Simulation summary

Compound	System	Theory	Remark	Result
amorphous In-Ga oxide (In:Ga = 1:5)	O atom (bonded to 3 Ga; 2.77 Å from the defect) (the higher in shift of 2 such) at an O vacancy with one H 2.9 Å away (charge -1; as H on metal; the missing O was bonded to 4 Ga; the metals nearest to the vacant site are Ga at 1.4 Å, Ga at 1.5 Å, Ga at 2.4 Å, Ga at 3.5 Å and Ga at 3.8 Å)	DFT-r2SCAN	not checked against measurements; a learned potential made the glass; metals trap two of the electrons, and in HSE06 such forms are almost never as stable as charge +1; without the cell's charged background, about 0.2 eV higher per unit of positive charge; with the core hole its sign may differ	O 1s binding energy shift in the initial-state approximation, relative to the O mean in the pristine film 0.56 eV; initial-state oxygen 1s core-electron binding energy minus that of the same atom without the defect -0.22 eV
amorphous In-Ga-Zn oxide (In:Ga:Zn = 3:1:2)	O atom (bonded to 2 In, 1 Ga and 1 Zn; 2.75 Å from the defect) at interstitial H (charge -1; as H on metal; nearest metals In at 1.8 Å, Zn at 2.0 Å, Ga at 2.7 Å, In at 2.8 Å and Zn at 2.9 Å)	DFT-r2SCAN	not checked against measurements; a learned potential made the glass; usually not the lowest form at this charge; includes a lasting rearrangement of the glass; without the cell's charged background, about 0.2 eV higher per unit of positive charge; with the core hole its sign may differ	O 1s binding energy shift in the initial-state approximation, relative to the O mean in the pristine film -0.27 eV; initial-state oxygen 1s core-electron binding energy minus that of the same atom without the defect -0.09 eV
a-In–Ga–Zn–O with cation ratio In:Ga:Zn = 1:3:6	O atom (bonded to 1 In, 1 Ga and 2 Zn; 2.51 Å from the defect) at an O vacancy holding one H (charge -1; as H on metal; the missing O was bonded to 1 In, 1 Ga and 2 Zn; nearest metals Zn at 1.6 Å, Zn at 1.8 Å, Ga at 2.2 Å, In at 2.3 Å and Zn at 2.6 Å)	DFT-r2SCAN	not checked against measurements; a learned potential made the glass; it may ionize in a larger cell; metals trap two of the electrons, and in HSE06 such forms are almost never as stable as charge +1; without the cell's charged background, about 0.2 eV higher per unit of positive charge; with the core hole its sign may differ	O 1s binding energy shift in the initial-state approximation, relative to the O mean in the pristine film -0.45 eV; initial-state oxygen 1s core-electron binding energy minus that of the same atom without the defect -0.11 eV
a-InZnO (In:Zn = 5:1)	O atom (bonded to 3 In; 3.18 Å from the defect) at interstitial H (charge +1; as a hydroxyl; nearest metals In at 2.6 Å, In at 2.8 Å, In at 2.9 Å, In at 2.9 Å and In at 3.1 Å)	DFT-r2SCAN	not checked against measurements; a learned potential made the glass; without the cell's charged background, about 0.2 eV higher per unit of positive charge; with the core hole its sign may differ	O 1s binding energy shift in the initial-state approximation, relative to the O mean in the pristine film -0.22 eV; initial-state oxygen 1s core-electron binding energy minus that of the same atom without the defect 0.11 eV
a-InZnO (In:Zn = 2:1)	O atom (bonded to 1 In and 2 Zn; 3.78 Å from the defect) at interstitial H (charge +1; as a hydroxyl; nearest metals Zn at 2.3 Å, In at 2.6 Å, In at 2.7 Å, In at 2.7 Å and In at 2.8 Å)	DFT-r2SCAN	not checked against measurements; a learned potential made the glass; the structure isn't a minimum in HSE06; without the cell's charged background, about 0.2 eV higher per unit of positive charge; with the core hole its sign may differ	O 1s binding energy shift in the initial-state approximation, relative to the O mean in the pristine film -0.13 eV; initial-state oxygen 1s core-electron binding energy minus that of the same atom without the defect 0.17 eV
a-In–Ga–Zn–O with cation ratio In:Ga:Zn = 3:2:1	O atom (bonded to 1 In, 2 Ga and 1 Zn; 2.44 Å from the defect) at interstitial H (charge -1; as a hydroxyl; nearest metals Ga at 2.4 Å, In at 2.8 Å, Zn at 2.9 Å, Zn at 3.0 Å and Ga at 3.6 Å)	DFT-r2SCAN	not checked against measurements; a learned potential made the glass; it may ionize in a larger cell; metals trap two of the electrons, and in HSE06 such forms are almost never as stable as charge +1; includes a lasting rearrangement of the glass; without the cell's charged background, about 0.2 eV higher per unit of positive charge; with the core hole its sign may differ	O 1s binding energy shift in the initial-state approximation, relative to the O mean in the pristine film 0.39 eV; initial-state oxygen 1s core-electron binding energy minus that of the same atom without the defect 0.47 eV
a-GaZnO (Ga:Zn = 1:5)	O atom (bonded to 2 Ga and 2 Zn; to 2 Ga and 1 Zn without the defect; 2.41 Å from the defect) at an O vacancy with one H 2.5 Å away (charge -1; as H on metal; the missing O was bonded to 1 Ga and 3 Zn; the metals nearest to the vacant site are Ga at 1.6 Å, Zn at 1.6 Å, Zn at 1.7 Å, Zn at 2.5 Å and Ga at 3.2 Å)	DFT-r2SCAN	not checked against measurements; a learned potential made the glass; metals trap two of the electrons, and in HSE06 such forms are almost never as stable as charge +1; without the cell's charged background, about 0.2 eV higher per unit of positive charge; with the core hole its sign may differ	O 1s binding energy shift in the initial-state approximation, relative to the O mean in the pristine film 0.01 eV; initial-state oxygen 1s core-electron binding energy minus that of the same atom without the defect 0.10 eV
a-InZnO (In:Zn = 1:5)	O atom (bonded to 5 Zn; 2.87 Å from the defect) at an O vacancy (charge +2; the missing O was bonded to 2 In and 2 Zn; nearest metals In at 2.2 Å, Zn at 2.2 Å, In at 2.4 Å, Zn at 2.5 Å and Zn at 3.2 Å)	DFT-r2SCAN	not checked against measurements; a learned potential made the glass; the structure isn't a minimum in HSE06; without the cell's charged background, about 0.2 eV higher per unit of positive charge; with the core hole its sign may differ	O 1s binding energy shift in the initial-state approximation, relative to the O mean in the pristine film 0.28 eV; initial-state oxygen 1s core-electron binding energy minus that of the same atom without the defect 0.42 eV
a-InZnO (In:Zn = 1:2)	O atom (neighbours Zn at 1.99 Å (which has 4 O), Zn at 2.01 Å (4 O), Zn at 2.01 Å (4 O), In at 2.08 Å (4 O); 2.63 Å from the defect) at an O vacancy (charge 0; the missing O was bonded to 2 In and 1 Zn; nearest metals In at 1.6 Å, Zn at 1.6 Å, In at 2.1 Å, Zn at 2.9 Å and Zn at 3.2 Å)	DFT-r2SCAN	not checked against measurements; a learned potential made the glass; with the core hole its sign may differ	O 1s binding energy shift in the initial-state approximation, relative to the O mean in the pristine film -0.08 eV; initial-state oxygen 1s core-electron binding energy minus that of the same atom without the defect 0.36 eV
glassy In$_2$O$_3$	O atom (bonded to 4 In; 2.82 Å from the defect) at an O vacancy holding one H (charge +1; as H on metal; the missing O was bonded to 4 In; nearest metals In at 2.0 Å, In at 2.4 Å, In at 2.5 Å, In at 2.6 Å and In at 3.4 Å)	DFT-r2SCAN	not checked against measurements; a learned potential made the glass; without the cell's charged background, about 0.2 eV higher per unit of positive charge; with the core hole its sign may differ	O 1s binding energy shift in the initial-state approximation, relative to the O mean in the pristine film 0.26 eV; initial-state oxygen 1s core-electron binding energy minus that of the same atom without the defect 0.19 eV
a-In–Ga–Zn–O with cation ratio In:Ga:Zn = 1:3:2	O atom (bonded to 1 In, 1 Ga and 1 Zn; 3.53 Å from the defect) at an O vacancy holding one H (charge -1; as H on metal; the missing O was bonded to 2 Ga and 1 Zn; nearest metals Ga at 1.5 Å, Ga at 1.7 Å, Zn at 2.3 Å, Ga at 3.2 Å and Ga at 3.3 Å)	DFT-r2SCAN	not checked against measurements; a learned potential made the glass; metals trap two of the electrons, and in HSE06 such forms are almost never as stable as charge +1; without the cell's charged background, about 0.2 eV higher per unit of positive charge; with the core hole its sign may differ	O 1s binding energy shift in the initial-state approximation, relative to the O mean in the pristine film -0.77 eV; initial-state oxygen 1s core-electron binding energy minus that of the same atom without the defect 0.05 eV
a-In–Ga–Zn–O with cation ratio In:Ga:Zn = 2:1:3	O atom (bonded to 1 In and 3 Zn; 3.81 Å from the defect) at an O vacancy holding one H (charge +1; as H on metal; the missing O was bonded to 2 In and 2 Zn; nearest metals Zn at 1.8 Å, In at 2.0 Å, In at 2.5 Å, Zn at 2.7 Å and In at 3.5 Å)	DFT-r2SCAN	not checked against measurements; a learned potential made the glass; without the cell's charged background, about 0.2 eV higher per unit of positive charge; with the core hole its sign may differ	O 1s binding energy shift in the initial-state approximation, relative to the O mean in the pristine film 0.63 eV; initial-state oxygen 1s core-electron binding energy minus that of the same atom without the defect 0.22 eV
amorphous InGaZnO4	O atom (bonded to 1 In, 1 Ga and 2 Zn; 2.97 Å from the defect) at an O vacancy with one H 3.4 Å away (charge -1; as H on metal; the missing O was bonded to 3 In and 1 Ga; the metals nearest to the vacant site are Ga at 1.5 Å, Zn at 1.9 Å, Ga at 2.2 Å, Zn at 3.2 Å and Ga at 3.3 Å)	DFT-r2SCAN	not checked against measurements; a learned potential made the glass; metals trap two of the electrons, and in HSE06 such forms are almost never as stable as charge +1; without the cell's charged background, about 0.2 eV higher per unit of positive charge; with the core hole its sign may differ	O 1s binding energy shift in the initial-state approximation, relative to the O mean in the pristine film 0.11 eV; initial-state oxygen 1s core-electron binding energy minus that of the same atom without the defect 0.08 eV
a-In–Ga–Zn–O with cation ratio In:Ga:Zn = 4:2:3	O atom (bonded to 2 In, 1 Ga and 1 Zn; 3.16 Å from the defect) at an O vacancy (charge +2; the missing O was bonded to 2 In, 1 Ga and 1 Zn; nearest metals In at 2.1 Å, Zn at 2.3 Å, Ga at 2.5 Å, In at 2.7 Å and In at 3.4 Å)	DFT-r2SCAN	not checked against measurements; a learned potential made the glass; without the cell's charged background, about 0.2 eV higher per unit of positive charge; with the core hole its sign may differ	O 1s binding energy shift in the initial-state approximation, relative to the O mean in the pristine film 0.53 eV; initial-state oxygen 1s core-electron binding energy minus that of the same atom without the defect 0.28 eV
amorphous Ga-Zn oxide (Ga:Zn = 2:1)	O atom (bonded to 2 Ga and 1 Zn; 1.62 Å from the defect) at interstitial H (charge +1; as a hydroxyl; nearest metals Ga at 2.4 Å, Zn at 2.5 Å, Zn at 2.6 Å, Ga at 2.7 Å and Ga at 3.0 Å)	DFT-r2SCAN	not checked against measurements; a learned potential made the glass; includes a lasting rearrangement of the glass; without the cell's charged background, about 0.2 eV higher per unit of positive charge; with the core hole its sign may differ	O 1s binding energy shift in the initial-state approximation, relative to the O mean in the pristine film -0.27 eV; initial-state oxygen 1s core-electron binding energy minus that of the same atom without the defect 0.02 eV
amorphous In-Zn oxide (In:Zn = 1:1)	O atom (bonded to 2 In and 2 Zn; 2.76 Å from the defect) at interstitial H (charge -1; as H on metal; nearest metals Zn at 1.7 Å, Zn at 1.8 Å, Zn at 2.8 Å, Zn at 3.1 Å and In at 3.5 Å)	DFT-r2SCAN	not checked against measurements; a learned potential made the glass; usually not the lowest form at this charge; without the cell's charged background, about 0.2 eV higher per unit of positive charge; with the core hole its sign may differ	O 1s binding energy shift in the initial-state approximation, relative to the O mean in the pristine film -0.16 eV; initial-state oxygen 1s core-electron binding energy minus that of the same atom without the defect 0.04 eV
amorphous Ga-Zn oxide (Ga:Zn = 5:1)	O atom (bonded to 3 Ga; 3.65 Å from the defect) at interstitial H (charge -1; as H on metal; nearest metals Ga at 1.6 Å, Zn at 1.9 Å, Ga at 3.0 Å, Ga at 3.2 Å and Ga at 3.2 Å)	DFT-r2SCAN	not checked against measurements; a learned potential made the glass; usually not the lowest form at this charge; without the cell's charged background, about 0.2 eV higher per unit of positive charge; with the core hole its sign may differ	O 1s binding energy shift in the initial-state approximation, relative to the O mean in the pristine film 0.84 eV; initial-state oxygen 1s core-electron binding energy minus that of the same atom without the defect -0.05 eV
a-In–Ga–Zn–O with cation ratio In:Ga:Zn = 1:1:4	O atom (bonded to 4 Zn; 2.49 Å from the defect) at an O vacancy with one H 2.1 Å away (charge -1; as H on metal; the missing O was bonded to 1 Ga and 2 Zn; the metals nearest to the vacant site are Ga at 1.5 Å, Zn at 1.6 Å, Zn at 1.9 Å, Ga at 3.3 Å and Zn at 3.4 Å)	DFT-r2SCAN	not checked against measurements; a learned potential made the glass; it may ionize in a larger cell; metals trap two of the electrons, and in HSE06 such forms are almost never as stable as charge +1; without the cell's charged background, about 0.2 eV higher per unit of positive charge; with the core hole its sign may differ	O 1s binding energy shift in the initial-state approximation, relative to the O mean in the pristine film -0.52 eV; initial-state oxygen 1s core-electron binding energy minus that of the same atom without the defect -0.16 eV
amorphous In-Ga-Zn oxide (In:Ga:Zn = 2:1:1)	O atom (bonded to 3 In; to 3 In and 1 Ga without the defect; 3.76 Å from the defect) at an O vacancy (charge +2; the missing O was bonded to 3 In and 1 Ga; nearest metals In at 2.2 Å, In at 2.3 Å, Ga at 2.4 Å, In at 2.5 Å and In at 3.3 Å)	DFT-r2SCAN	not checked against measurements; a learned potential made the glass; without the cell's charged background, about 0.2 eV higher per unit of positive charge; with the core hole its sign may differ	O 1s binding energy shift in the initial-state approximation, relative to the O mean in the pristine film -0.27 eV; initial-state oxygen 1s core-electron binding energy minus that of the same atom without the defect 0.08 eV
glassy Ga$_2$O$_3$	O atom (bonded to 3 Ga; 3.08 Å from the defect) (the lower in shift of 2 such) at interstitial H (charge -1; as a hydroxyl; nearest metals Ga at 2.4 Å, Ga at 2.6 Å, Ga at 2.6 Å, Ga at 2.7 Å and Ga at 2.8 Å)	DFT-r2SCAN	not checked against measurements; a learned potential made the glass; metals trap two of the electrons; includes a lasting rearrangement of the glass; without the cell's charged background, about 0.2 eV higher per unit of positive charge; with the core hole its sign may differ	O 1s binding energy shift in the initial-state approximation, relative to the O mean in the pristine film -0.83 eV; initial-state oxygen 1s core-electron binding energy minus that of the same atom without the defect -0.63 eV
a-In–Ga–Zn–O with cation ratio In:Ga:Zn = 1:1:2	O atom (of a hydroxyl; neighbours Zn at 2.00 Å (which has 4 O), Zn at 2.05 Å (3 O), Zn at 2.05 Å (6 O); H at 0.980 Å; 0.98 Å from the defect) at interstitial H (charge -1; as a hydroxyl; nearest metals Zn at 2.5 Å, Zn at 2.5 Å, Zn at 2.7 Å, Ga at 2.8 Å and In at 3.1 Å)	DFT-r2SCAN	not checked against measurements; a learned potential made the glass; it may ionize in a larger cell; metals trap two of the electrons, and in HSE06 such forms are almost never as stable as charge +1; includes a lasting rearrangement of the glass; without the cell's charged background, about 0.2 eV higher per unit of positive charge; with the core hole its sign may differ	O 1s binding energy shift in the initial-state approximation, relative to the O mean in the pristine film 0.20 eV; initial-state oxygen 1s core-electron binding energy minus that of the same atom without the defect 1.10 eV
a-GaZnO (Ga:Zn = 1:2)	O atom (bonded to 2 Ga and 2 Zn; 2.65 Å from the defect) at an O vacancy (charge +2; the missing O was bonded to 1 Ga and 3 Zn; nearest metals Zn at 2.3 Å, Zn at 2.4 Å, Zn at 2.7 Å, Ga at 3.0 Å and Ga at 3.5 Å)	DFT-r2SCAN	not checked against measurements; a learned potential made the glass; without the cell's charged background, about 0.2 eV higher per unit of positive charge; with the core hole its sign may differ	O 1s binding energy shift in the initial-state approximation, relative to the O mean in the pristine film 0.91 eV; initial-state oxygen 1s core-electron binding energy minus that of the same atom without the defect 0.17 eV
a-InGaO (In:Ga = 3:1)	O atom (bonded to 4 In; 3.96 Å from the defect) at interstitial H (charge -1; as a hydroxyl; nearest metals In at 2.5 Å, In at 2.5 Å, In at 2.6 Å, In at 2.8 Å and In at 3.2 Å)	DFT-r2SCAN	not checked against measurements; a learned potential made the glass; metals trap two of the electrons, and in HSE06 such forms are almost never as stable as charge +1; includes a lasting rearrangement of the glass; without the cell's charged background, about 0.2 eV higher per unit of positive charge; with the core hole its sign may differ	O 1s binding energy shift in the initial-state approximation, relative to the O mean in the pristine film 0.10 eV; initial-state oxygen 1s core-electron binding energy minus that of the same atom without the defect 0.05 eV
a-InGaO (In:Ga = 1:2)	O atom (neighbours Ga at 1.83 Å (which has 4 O), In at 2.12 Å (5 O), In at 2.26 Å (6 O)), defect-free, melt-quenched sample 5	DFT-r2SCAN	not checked against measurements; a learned potential made the glass	O 1s binding energy shift in the initial-state approximation, relative to the O mean in the pristine film 0.31 eV